Computed values

## ThBrCl [P2_1/m]
rev-vdW-DF2 results
calculated band gap: 0.00 eV

## La2RhSe [R-3m], (11-20) surface, 6.2 Å film
AM05 results
work function: 2.59 eV